First-principles data

DFT-r2SCAN run on In3Na2Cs3Br12 in No. 115 finished: theoretical band gap = 2.47 eV
DFT-r2SCAN run on Co3LiB2 in No. 191 finished: formation energy = -0.08 eV/atom
DFT-r2SCAN run on Fe3Ti3GeAs2 in No. 189 finished: largest atomic moment = 2.28 μB, magnetisation = 0.00 T, size of the spin polarisation at Fermi level = 0.0 %, lead of parallel spins over the best other order = -105 meV per magnetic atom
DFT-HSE06 run on Bi2LiSbO6 in No. 15 finished: theoretical band gap = 4.43 eV
a learned potential, on a structure that the potential relaxed and DFT didn't run on Al3Rh3Ni in No. 148 finished: volume by a learned potential, on a structure that it relaxed and DFT didn't = 12.77 Å³ per atom, formation energy by a learned potential, on a structure that it relaxed and DFT didn't = -0.932 eV per atom, energy above rivals by a learned potential, on a structure that it relaxed and DFT didn't = 46 meV per atom
DFT-r2SCAN run on Cr2VSi6 in No. 21 finished: volume = 11.9 Å³/atom
DFT-r2SCAN run on LaAg3P3O12 in No. 226 finished: volume = 14.2 Å³/atom
r2SCAN+rVV10 run on BaIrP in P213 finished: volume = 22.6 Å³/atom